Calculated properties

CuAsO4 (space group I41md), (110) surface, 9.0 Å film / DFT (PBEsol) / γ<sub>surf</sub>: 0.48 J m-2
CuAsF<sub>5</sub> (space group C2/c, no. 15), 2D sheet, 1 ML / r²SCAN+D3(BJ) (remark: not the ground state) / E<sub>f</sub>: -1.95 eV/atom
ordered In<sub>0.6</sub>Ga<sub>0.4</sub>P<sub>0.8</sub>Sb<sub>0.2</sub> (space group R3m, no. 160) / DFT (LDA) (remark: doubtful: it includes the strain energy of another functional's geometry) / E<sub>f</sub>: -0.17 eV/atom
TiAlNb<sub>2</sub>C<sub>4</sub> (space group C2/m, no. 12), (0 1 0) face, 6.2 Å thick film / DFT (r2SCAN) / average distance from each atom to its closest neighbor: 2.027 Å / geometric slab thickness excluding atomic radii: 4.712 Å / minimum distance between any two atoms: 1.995 Å
Zr<sub>4</sub>GaSi, (101) thin film, ca. 8 Å thick, in the ordered crystal's own setting, outermost Ga sites occupied by Al / hybrid DFT (HSE06) / calculated energy gap: 0.00 eV
ZrMn<sub>6</sub>AlIn<sub>3</sub>Sn<sub>2</sub> (space group P-6m2, no. 187) / PET-OMat-S (machine-learned potential) / arithmetic mean of the Voigt and Reuss shear moduli: 54.64 GPa / E<sub>Hill</sub>: 134.4 GPa / C<sub>11</sub>: 163.4 GPa / C<sub>12</sub>: 52.85 GPa / C<sub>13</sub>: 30.25 GPa / C<sub>33</sub>: 193.9 GPa
CoNi<sub>3</sub>Al<sub>3</sub> (space group Imm2, no. 44), (0 1 0) face, 8.8 Å thick film / EAM (force field) / γ<sub>surf</sub>: 1.48 J m-2
Zr<sub>6</sub>AuSn (space group Pm-3, no. 200), Bi dopant on a Sn site (Bi<sub>Sn</sub>), substituted fraction x = 1/4 / hybrid DFT (HSE06) / density of states within about 0.4 eV of the Fermi energy: 0.602 states/eV per atom
HfNb<sub>2</sub>P (space group Cmcm, no. 63), (0 1 0) face, 9.8 Å thick film / TM (remark: doubtful: it includes the strain energy of another functional's geometry) / γ<sub>surf</sub>: 2.68 J m-2
SrMg<sub>9</sub>Ag<sub>2</sub> (space group P6/mmm, no. 191), Cu dopant on an Ag site (Cu<sub>Ag</sub>), substituted fraction x = 1/12 / DFT (PBEsol) / density of states within about 0.4 eV of the Fermi energy: 0.419 states/eV per atom
CaYPS (space group R3m) / r²SCAN+rVV10 (remark: doubtful) / electron effective mass: 0.31 m_0
Ga<sub>5</sub>NPAs<sub>3</sub> (space group Cm, no. 8), neutral H interstitial (H<sub>i</sub>), 30-site supercell, all Δμ = 0 relative to the elemental phases / MS1 (remark: doubtful: it includes the strain energy of another functional's geometry) / energy of formation: -0.08 eV